Calculated properties

Formula; Space group; Case; Method; Remark; Result
reaction Hf(NH3)Cp2Cl2* → Hf(NH3)Cp2Cl* + Cl* on Hf/N-terminated HfN(100); -; -; r2SCAN+rVV10//rev-vdW-DF2; "the same calculation in rev-vdW-DF2 missed its lab check; no saddle, as the path falls straight to the products"; forward barrier on the proposed reaction coordinate, measured from the adsorbed reactant 0.33 eV
polar orthorhombic (Pca21) HfO₂ with Y on 6.25% of the cation sites and compensating vacancies on 1.56% of the O sites; -; polar-phase (001) in-plane lattice, ε_∥ = +1%, this phase in its lowest-energy epitaxial orientation, single quasirandom Hf₃₀Y₂O₆₃ supercell; r2SCAN+rVV10; -; "effective number of nearest neighbors of Y 6.3; mean bond length at Y sites 2.259 Å; effective number of nearest neighbors of Hf 6.6; mean bond length at Hf sites 2.132 Å; effective number of nearest neighbors of O 3.4; mean bond length at O sites 2.136 Å"
Cu(C₁₀H₁₃N₂O₈)(H₂O)²⁻ ion in water solution; -; "distorted tetrahedral, singlet, ligand bound by 1 amine N and 2 carboxyl O, protonated at amine N; ligand, in any protonation state: ethylenediaminetetraacetate"; B3LYP-D4/C-PCM with no outer waters; -; "distance from the most positive H to its bonded O atom 0.989 Å; zero-point vibrational energy (ZPVE) 720.1 kJ mol⁻¹; coordination number of copper 4"
α-GeSe; Pnma; Ce on Ge's site, with the pure elements as reservoirs; rev-vdW-DF2 with HSE06 band edges; "not converged with the cell's size; not checked against measurements"; "formation energy for E_F in the middle of the band gap -3.09 eV; ground-state defect charge for E_F − E_V = E_g/2 1 e"
Sc–N bond breaking in ScF₂(H₂O)-NHSc(OH)₂(H₂O) (ScN model cluster) by H₂O₂(aq) with its O–O bond retained; -; 3 additional explicit water molecules, 1 M etchant, alternative to the lowest pathway found, incoming group binds to the metal first; r2SCAN-D4/SMD//B3LYP-D4; "this method missed its lab check; the metal has fewer neighbors than in many solids, so may react far more easily than its film; the metal may hold too few waters; ωB97M-V's barriers on metals are below measured ones; forms with a further bridge, which can be much lower, were left out"; activation free energy at 25 °C (largest rise from the reactants or any earlier minimum) 57.1 kJ mol⁻¹
GaN(101̄0) carrying 4.1 × 10¹⁴ HF cm⁻² on a termination of one NH₂ per top Ga and one H per top N; -; in-plane supercell area: 0.99 nm2; r2SCAN+rVV10; -; "mean Bader charge of added F bonded to 1 Ga -0.79 e; mean bonded F-Ga interatomic distance, added F attached to 1 Ga 1.844 Å"
the reaction Ru(acac)2(CO)2* + O* → Ru(CH3C(O)CHC(CH2)O)(acac)(CO)2* + OH* on Ru(0001) precovered with 5.0 O per nm²; -; 1.59 nm² cell, acac: acetylacetonate; rev-vdW-DF2; "this method missed its lab check on clean surfaces' barriers; the clean surface's cell may differ in width"; TS energy shift, covered minus clean surface, gas-referenced 0.67 eV
bare MgO(100); -; "band of the antisymmetric deformation of CH3 bonded to Mg and Si (mixed with the antisymmetric deformation of CH3 bonded to N; antisymmetric deformation of CH3 bonded to Si; 3 modes per cell) at the reacting site after the step SiMe3(NMe2) → SiMe3* + NMe2*, 1.4 nm² cell"; r2SCAN+rVV10; "not checked against measurements; the product may have lower forms"; integrated IR absorption intensity per cell, polarised along the surface normal 3.0 km/mol
initially bare cubic TaN(100), then modified (added O: 10.4 per nm²); -; recoil ejection of O from the surface, kick along the outward normal to the O atom, which has 2 O-Ta bonds to the surface and is outermost, 0.77 nm² cell at 0 K; PBEsol on r2SCAN geometries; not checked against measurements; energy to remove a neutral O atom to infinity without relaxation 9.17 eV
gas-phase reaction WOCl₃F + HF → WOCl₂F₂ + HCl; -; -; transition-state theory with Eckart tunneling on CCSD(T)//ωB97X-D3(BJ); "the same calculation in ωB97M-V missed its lab check on rates; its basis overbinds saddles with such heavy atoms, so the barrier is probably too low"; "log10 of the high-pressure-limit rate constant (cm³ molecule⁻¹ s⁻¹) at 100 °C -17.1; log10 of the high-pressure-limit rate constant (cm³ molecule⁻¹ s⁻¹) at 200 °C -16.3; log10 of the high-pressure-limit rate constant (cm³ molecule⁻¹ s⁻¹) at 300 °C -15.8; log10 of the high-pressure-limit rate constant (cm³ molecule⁻¹ s⁻¹) at 400 °C -15.4"
amorphous In-Zn mixed oxide with a molar In-to-Zn ratio of 1:5; -; "O atom (of a hydroxyl; neighbours Zn at 1.93 Å (which has 4 O), Zn at 1.97 Å (4 O); H at 0.982 Å; 0.98 Å from the defect) at interstitial H (charge +1; as a hydroxyl; nearest metals Zn at 2.4 Å, Zn at 2.6 Å, Zn at 2.6 Å, Zn at 2.8 Å and Zn at 2.9 Å), broadening = 1 eV, energy calibrated to expt. ZnO peak"; LAK with a full core hole on r2SCAN geometries; "such values missed their lab check; a learned potential made the glass; includes a lasting rearrangement of the glass"; "O K-edge absorption onset at a cross section of 0.25 Mb 533.53 eV; intensity-weighted mean energy of the O K-edge absorption (528–548 eV) 539.33 eV; O K-edge NEXAFS peak energy (sole peak) 537.6 eV"
amorphous In-Ga mixed oxide with a molar In-to-Ga ratio of 1:1; -; "O atom (bonded to 2 In and 1 Ga; 2.78 Å from the defect) at an O vacancy (charge 0; the missing O was bonded to 3 In and 1 Ga; nearest metals Ga at 1.5 Å, In at 2.0 Å, In at 2.4 Å, In at 2.5 Å and Ga at 3.5 Å)"; HSE06 on r2SCAN geometries; "such values missed their lab check; a learned potential made the glass"; NQCC C_Q for ¹⁷O 6.52 MHz
Sb_2 cluster on monolayer MoTe₂; -; most favorable adsorption geometry found, cluster unreacted with the surface; r2SCAN+rVV10; this method missed its lab check; "energy gain per atom on clustering of isolated adatoms (positive if clustering is favourable) 1.20 eV; detachment energy of one atom to an isolated adatom 2.41 eV; binding energy per atom relative to free atoms (positive = bound) 1.61 eV"
the gas-phase abstraction Ru(cymene)(tmm) + F → Ru(cyclo[C(CH(CH3)2)CHCHC(CH2)CHCH])(tmm) + HF; -; cymene: p-cymene, tmm: trimethylenemethane; ωB97M-V//ωB97X-D3(BJ); this method missed its lab check on transition metals' reaction enthalpies; "ΔH of reaction at 298 K -175.8 kJ mol⁻¹; ΔG_rxn (100 °C, 1 bar) -180.1 kJ mol⁻¹; ΔG_rxn (200 °C, 1 bar) -181.6 kJ mol⁻¹; ΔG_rxn (300 °C, 1 bar) -183.2 kJ mol⁻¹; ΔG_rxn (400 °C, 1 bar) -184.9 kJ mol⁻¹"
Al; Fm3̄m, No. 225; substitutional Cd; optB86b-vdW on r2SCAN geometries; not checked against measurements; Cd defect formation energy (reference: elemental bulk Cd) 0.55 eV
TiAl; P4/mmm, No. 123; cleavage along the (101) plane, CuAu-I type, split between planes spaced 1.42 Å apart, Ti and Al in the top layer of each half; r2SCAN; r2SCAN probably overstates the clean faces' magnetism; "maximum atomic moment m_max at a rigid cleavage opening of 1.9 Å 0.85 Bohr magnetons; maximum atomic moment m_max at a rigid cleavage opening of 2.6 Å 0.98 Bohr magnetons; maximum atomic moment m_max at a rigid cleavage opening of 3.6 Å 1.06 Bohr magnetons; largest magnetic moment on any atom after complete rigid separation 1.10 Bohr magnetons"
HCOOH* → CHOH* + O* on Mo(110) already carrying 2.7 × 10¹⁴ CH₂CHCH₂/cm²; -; periodic surface cell of 1.12 square nanometres; r2SCAN+rVV10//rev-vdW-DF2; the same calculation in rev-vdW-DF2 missed its lab check on clean surfaces' barriers; "activation barrier relative to the adsorbed reactant 0.45 eV; TS energy shift, covered minus clean surface, gas-referenced 0.25 eV"
wurtzite AlN; P63mc; Li on Al's site next to S on N's site, charge 0, spin 1/2, about Cs symmetry, nucleus: Al with 4 N at 1.89 to 1.90 Å, 1.89 Å from the atom with the most spin; DD-PBE0 on HSE06 geometries; the isotropic part lacks core polarization; "²⁷Al isotropic hyperfine coupling constant -25.6 MHz; ²⁷Al dipolar hyperfine coupling b (A_∥ = a_iso + 2b) 0.69 MHz"
quartz-type GeO₂; -; K interstitial; r2SCAN; -; d_NN(K–O) at q = +1 2.39 Å
amorphous indium gallium zinc oxide with an atomic ratio of In:Ga:Zn = 1:3:2; -; "O atom (neighbours Ga at 1.82 Å (which has 4 O), Zn at 1.90 Å (4 O), In at 2.18 Å (5 O); 3.05 Å from the defect) at an O vacancy (charge 0; the missing O was bonded to 2 Ga and 1 Zn; nearest metals Ga at 1.7 Å, Ga at 1.7 Å, Zn at 2.8 Å, Ga at 3.2 Å and Ga at 3.3 Å), broadening = 1 eV, energy calibrated to expt. ZnO peak"; r2SCAN with a full core hole; "such values missed their lab check; a learned potential made the glass"; "O K-edge absorption onset at a cross section of 0.25 Mb 532.01 eV; intensity-weighted mean energy of the O K-edge absorption (528–548 eV) 538.42 eV; energy position of peak 1 of 2 in the O K-edge X-ray absorption near-edge structure 533.3 eV; O K-edge XAS peak position (peak 2 of 2) 536.3 eV"
low quartz (SiO₂); -; Tc-for-Si substitution, charge +1, spin 1, about C2 symmetry, nucleus: Tc with 4 O at 1.80 Å, part of the defect and with the most spin; r2SCAN on HSE06 geometries; -; net spin within the atom's Voronoi cell 1.352 electrons
NiAl; Pm3̄m, No. 221; pure shear stress on the (110) plane in the [11̄0] direction; r2SCAN; -; "bond length d of the most stretched Ni–Ni pair at a shear strain of 0% 2.860 Å; bond length d of the most stretched Ni–Ni pair at a shear strain of 1.4% 2.881 Å; bond length d of the most stretched Ni–Ni pair at a shear strain of 3.5% 2.915 Å; bond length d of the most stretched Ni–Ni pair at a shear strain of 7% 2.976 Å; bond length d of the most stretched Ni–Ni pair at a shear strain of 10.5% 3.041 Å; bond length d of the most stretched Ni–Ni pair at a shear strain of 14% 3.109 Å"
V; Im-3m; F migration by the interstitial mechanism; r2SCAN + harmonic transition-state theory; "not checked against measurements; run without spin, though r2SCAN would give the crystal moments"; "base-10 logarithm of the diffusivity D (m²/s) at 100 °C -16.3; base-10 logarithm of the diffusivity D (m²/s) at 400 °C -12.2; base-10 logarithm of the diffusivity D (m²/s) at 800 °C -10.3; Arrhenius activation energy E_a of diffusion at 400 °C 0.68 eV; log₁₀[D₀/(m² s⁻¹)] at 400 °C -7.1"
the reaction CpH* → (Cp)* + H* on Al-terminated Ni2Al3(10-11); -; -; optB88-vdW//rev-vdW-DF2; not checked against measurements; energy of reaction with all species adsorbed separately -0.19 eV
Cu; Fm3̄m, No. 225; brittle cleavage along a (100) sheet of Al solutes occupying Cu lattice sites, Al areal density 3.92 nm⁻², i.e. 1 per 4 in-plane primitive cells, uncharged cell, interlayer spacing 1.79 Å at the cut; r2SCAN; -; "unrelaxed separation energy at an opening displacement of 2.2 Å 3.133 J m⁻²; unrelaxed cleavage energy at full separation 3.467 J m⁻²"
Ga_i in amorphous Y₂O₃; -; energetically preferred site of each cell, arithmetic mean over cells; DD-PBE0 on r2SCAN geometries; "not checked against measurements; a learned potential made the glass; a charge between them is left out, as it didn't stay on the guest"; transition level (3+/+) above E_v 3.93 eV
reaction NiCp2* → Ni(Cp)* + (Cp)* on Ni/Si-terminated NiSi(111) precovered with 5.2 Cl per nm²; -; periodic surface cell of 1.54 square nanometres; RPBE//rev-vdW-DF2; "the layer rearranges into a higher form than its reference, and a lower one may exist; the search may have missed a lower arrangement of the layer; any barrier to entering the layer is left out; DFT didn't follow the whole path"; saddle-point energy with respect to the gaseous reactant 2.84 eV
Au adatom on Rh(111); -; -; PBEsol; the same calculation in r2SCAN+rVV10 missed its lab check on barriers; ΔE_hop, easy direction 0.139 eV
hexagonal La₂O₃; P3̄m1, No. 164; Al-for-La substitution paired with interstitial O, charge +1, spin 1/2, about C1 symmetry, nucleus: Al with 4 O at 1.80 to 1.84 Å, part of the defect, 2.33 Å from the atom with the most spin; DD-PBE0 on HSE06 geometries; the isotropic part lacks core polarization; "²⁷Al isotropic hyperfine coupling constant -10.7 MHz; ²⁷Al dipolar hyperfine coupling b (A_∥ = a_iso + 2b) 0.50 MHz"
ordered Hf₀.₅Zr₀.₅O₂; Pc, No. 7; Ti-for-Hf substitution paired with an Y-for-Hf substitution, polar orthorhombic phase, Hf and Zr in alternate (001) planes, charge 0, spin 1/2, about C1 symmetry, nucleus: O with 2 Hf at 2.06 to 2.13 Å and 1 Zr at 2.18 Å, 2.7 Å from the atom with the most spin; DD-PBE0 on HSE06 geometries; a lower, rearranged state exists; "isotropic ¹⁷O hyperfine constant A_iso -6.04 MHz; A_dip(¹⁷O) (A∥ = A_iso + 2A_dip) -6.79 MHz; eQV_zz/h at the ¹⁷O nucleus 0.96 MHz; net spin within the atom's Voronoi cell 0.038 electrons"
a single Rh adatom on Si(111), with one Cl on each top Si atom; -; -; r2SCAN+rVV10; "this method missed its lab check on barriers; the adatom is metastable, as it's lower once it enters or rearranges the surface; it may sink or react before it hops; it lies within the top layers, so is no ordinary adatom; the saddle lies beneath the surface; may depend on the cell and k-mesh"; ΔE_hop, easy direction 0.213 eV
amorphous indium gallium zinc oxide with an atomic ratio of In:Ga:Zn = 2:1:3; -; "Ga atom (bonded to 5 O; 3.68 Å from the defect) at an O vacancy holding two H (charge 0; as two H on metals; the missing O was bonded to 3 In and 1 Zn; nearest metals In at 2.0 Å, In at 2.1 Å, Zn at 2.5 Å, In at 2.6 Å and Zn at 3.2 Å)"; r2SCAN; "not checked against measurements; a learned potential made the glass; with the core hole its sign may differ"; "initial-state Ga 1s core-level shift (CLS) from the mean Ga binding energy in the defect-free film 0.00 eV; initial-state Ga 1s core-level binding energy shift relative to the same atom in the defect-free structure 0.11 eV"